First-principles data

Calculations on AgGa4Bi (C2/m) with r²SCAN yield an interband contribution to ε2 at 3 eV of 15 and an interband contribution to ε2 at 5 eV of 3.7.